{"formula": "diffusion of the pair of substitutional B and a vacancy on Si sites along the (011) twin boundary in C54 TiSi2", "case": "axes labelled shortest to longest as a, b, c", "xc": "GGA-PBEsol", "remark": "not checked against measurements", "segregation energy relative to the same defect in bulk TiSi2 (negative = favourable) [eV]": -0.57}